Calculated properties

Cr4GeSe8 in F-43m, cubic by r²SCAN -> elastic constant (C11) 82.7 GPa, elastic constant (C12) 39.2 GPa, elastic constant (C44) 32.0 GPa
C20H14MnO10 in P-1 by r²SCAN+rVV10 -> elastic constant (C24) 0.0 GPa, elastic constant (C25) -2.0 GPa, elastic constant (C26) 5.0 GPa, elastic constant (C34) -6.6 GPa, elastic constant (C35) -13.0 GPa, elastic constant (C36) 5.1 GPa
Zr2CuGe in P21/m by r²SCAN -> elastic constant (C11) 261 GPa, elastic constant (C12) 75.3 GPa, elastic constant (C13) 88.5 GPa, elastic constant (C22) 218 GPa, elastic constant (C23) 115 GPa, elastic constant (C33) 180 GPa
Pd6AgAu in C2/m by r²SCAN -> elastic constant (C44) 73.6 GPa, elastic constant (C55) 42.3 GPa, elastic constant (C66) 72.1 GPa, elastic constant (C15) -20.5 GPa, elastic constant (C25) -1.6 GPa, elastic constant (C35) 24.4 GPa
Sc3ZnO in Cmcm, orthorhombic by r²SCAN -> elastic constant (C11) 197 GPa, elastic constant (C12) 56.8 GPa, elastic constant (C13) 59.8 GPa, elastic constant (C22) 157 GPa, elastic constant (C23) 71.8 GPa, elastic constant (C33) 190 GPa
ScHfTa2C4 in P2/m, monoclinic by r²SCAN -> elastic constant (C11) 555 GPa, elastic constant (C12) 126 GPa, elastic constant (C13) 134 GPa, elastic constant (C22) 556 GPa, elastic constant (C23) 134 GPa, elastic constant (C33) 536 GPa
Ag2SbTe2 in P-1 by r²SCAN+rVV10 -> elastic constant (C11) 69.6 GPa, elastic constant (C12) 22.0 GPa, elastic constant (C13) 28.7 GPa, elastic constant (C22) 41.0 GPa, elastic constant (C23) 24.7 GPa, elastic constant (C33) 63.5 GPa
CoTaO4 in P2/c, monoclinic by r²SCAN+U -> elastic constant (C46) 21.3 GPa
Mn3O4F2 in P-1 by r²SCAN+U -> elastic constant (C44) 66.6 GPa, elastic constant (C55) 91.6 GPa, elastic constant (C66) 102 GPa, elastic constant (C14) 6.7 GPa, elastic constant (C15) -22.3 GPa, elastic constant (C16) 25.0 GPa
CdSiAsP in Cc, monoclinic by r²SCAN -> elastic constant (C46) -0.4 GPa
Cu2GeSiAs4 in I-4, tetragonal by r²SCAN -> elastic constant (C11) 91.8 GPa, elastic constant (C12) 78.7 GPa, elastic constant (C13) 66.7 GPa, elastic constant (C33) 104 GPa, elastic constant (C44) 23.8 GPa, elastic constant (C66) 42.5 GPa
MgHf3Ir4 in R-3m by r²SCAN (remark: elastically unstable) -> elastic constant (C11) 273 GPa, elastic constant (C12) 199 GPa, elastic constant (C13) 134 GPa, elastic constant (C33) 329 GPa, elastic constant (C44) -36.9 GPa, elastic constant (C14) -77.0 GPa
(C6H8N2)(C6I2F4) in P-1, triclinic by r²SCAN+rVV10 -> elastic constant (C45) 6.1 GPa, elastic constant (C46) -2.8 GPa, elastic constant (C56) -3.3 GPa
NbCrB3 in Cmcm, orthorhombic by r²SCAN -> elastic constant (C11) 459 GPa, elastic constant (C12) 132 GPa, elastic constant (C13) 129 GPa, elastic constant (C22) 544 GPa, elastic constant (C23) 69.8 GPa, elastic constant (C33) 585 GPa
Au3NbSe4 in P-43m, cubic by r²SCAN+rVV10 -> elastic constant (C11) 71.3 GPa, elastic constant (C12) 18.2 GPa, elastic constant (C44) 13.2 GPa
ordered Ta0.0625Nb0.9375 in Cmmm, orthorhombic by r²SCAN -> elastic constant (C44) 58.4 GPa, elastic constant (C55) 15.2 GPa, elastic constant (C66) 11.6 GPa
Sc3Ir4Zn in P4/mmm, tetragonal by r²SCAN -> elastic constant (C11) 292 GPa, elastic constant (C12) 137 GPa, elastic constant (C13) 136 GPa, elastic constant (C33) 305 GPa, elastic constant (C44) 93.7 GPa, elastic constant (C66) 106 GPa
Ca2Ni6P3 in P-62m, hexagonal by r²SCAN -> elastic constant (C11) 218 GPa, elastic constant (C12) 87.1 GPa, elastic constant (C13) 81.9 GPa, elastic constant (C33) 237 GPa, elastic constant (C44) 72.8 GPa
SrIr4B4 in P4_2/n, tetragonal by r²SCAN -> elastic constant (C16) 23.3 GPa
C2H2KN9 in P2_1/c, monoclinic by r²SCAN+rVV10 -> elastic constant (C44) 7.6 GPa, elastic constant (C55) 2.8 GPa, elastic constant (C66) 6.2 GPa, elastic constant (C15) -2.4 GPa, elastic constant (C25) 0.3 GPa, elastic constant (C35) 2.4 GPa
NbTe2 in R3m, rhombohedral by r²SCAN+rVV10 -> elastic constant (C11) 104 GPa, elastic constant (C12) 32.2 GPa, elastic constant (C13) 11.9 GPa, elastic constant (C33) 36.8 GPa, elastic constant (C44) 14.9 GPa, elastic constant (C14) 3.6 GPa
K2Ce(PO4)2 in P2_1/c, monoclinic by r²SCAN -> elastic constant (C44) 31.4 GPa, elastic constant (C55) 29.7 GPa, elastic constant (C66) 46.5 GPa, elastic constant (C15) 7.7 GPa, elastic constant (C25) 5.1 GPa, elastic constant (C35) -0.3 GPa
Ni7(TeO3)6Cl2 in R-3 by r²SCAN+U -> elastic constant (C11) 73.2 GPa, elastic constant (C12) 35.4 GPa, elastic constant (C13) 44.8 GPa, elastic constant (C33) 111 GPa, elastic constant (C44) 34.6 GPa, elastic constant (C14) 13.4 GPa
C12H8CdN8 in C2/c by r²SCAN+rVV10 -> elastic constant (C46) 0.4 GPa
SrPd8P2 in C2/m, monoclinic by r²SCAN -> elastic constant (C11) 180 GPa, elastic constant (C12) 109 GPa, elastic constant (C13) 126 GPa, elastic constant (C22) 196 GPa, elastic constant (C23) 109 GPa, elastic constant (C33) 201 GPa
CaZrO3 in R-3 by r²SCAN -> elastic constant (C15) 11.8 GPa
iridarsenite (IrAs2) in P21/c by r²SCAN -> elastic constant (C11) 312 GPa, elastic constant (C12) 80.6 GPa, elastic constant (C13) 85.5 GPa, elastic constant (C22) 393 GPa, elastic constant (C23) 75.4 GPa, elastic constant (C33) 332 GPa
KSmPdO3 in C2/m, monoclinic by r²SCAN -> elastic constant (C44) 25.9 GPa, elastic constant (C55) 31.1 GPa, elastic constant (C66) 66.4 GPa, elastic constant (C15) 18.7 GPa, elastic constant (C25) 5.8 GPa, elastic constant (C35) 2.3 GPa
CsNa3TiO4 in P-1, triclinic by r²SCAN -> elastic constant (C45) 0.5 GPa, elastic constant (C46) -1.8 GPa, elastic constant (C56) -2.0 GPa
NbV3W in C2/m, monoclinic by r²SCAN -> elastic constant (C44) 48.5 GPa, elastic constant (C55) 68.4 GPa, elastic constant (C66) 42.3 GPa, elastic constant (C15) 9.5 GPa, elastic constant (C25) -19.0 GPa, elastic constant (C35) 10.5 GPa
Y2NiGe in P2_1/m, monoclinic by r²SCAN -> elastic constant (C46) 1.2 GPa
BaIr2Al9 in P6/mmm, hexagonal by r²SCAN -> elastic constant (C11) 174 GPa, elastic constant (C12) 72.8 GPa, elastic constant (C13) 45.9 GPa, elastic constant (C33) 168 GPa, elastic constant (C44) 71.1 GPa